Simulation summary

[DFT-PBEsol] rutile WO2 in P42/mnm: N(E) within ~0.2 eV of E_F = 0.241 states/eV per atom, modulus of rigidity (Hill average) = 158.2 GPa, VRH-averaged elastic modulus E = 406.3 GPa, single-crystal elastic constant C11 = 457.4 GPa, single-crystal elastic constant C12 = 347.5 GPa, single-crystal elastic constant C13 = 168.8 GPa
[WC] D023 zirconium trialuminide, biaxially strained by +2% in the (001) plane: N(E) within ~0.2 eV of E_F = 0.288 states/eV per atom